- Mg3Ge2Se2 (01-18) (space group No. 166): r²SCAN+rVV10 surface formation energy 0.6 J/m²
- OsSeS (10-14) (space group No. 146): r2SCAN surface formation energy 1.6 J/m²